Calculated properties

- LaScSi [I4/mmm]: r2SCAN absorption of a small sphere in water (400 to 700 nm) 17 μm²/μm³, absorption of a small sphere in water (700 to 1350 nm) 4.6 μm²/μm³
- NiGeSe<sub>3</sub> [C2/m, monoclinic]: r2SCAN+rVV10 shear modulus 15.5 GPa, Young's modulus 39.2 GPa, Poisson ratio 0.27, density 5.26 g/cm³, hydrostatic bulk modulus 21.8 GPa, universal anisotropy index 4.7